Simulation summary

Task: estimate the r²SCAN result for In3Zn2Sc3 in P-62m, no. 189.
Answer: electrons per atom (filled shells, In 5p) 2.6 and band centre from the Fermi level (filled shells, In 5p) -2.77 eV

Task: estimate the r²SCAN result for Ga8Zn2Mg in C2/m, no. 12.
Answer: bulk modulus 54 GPa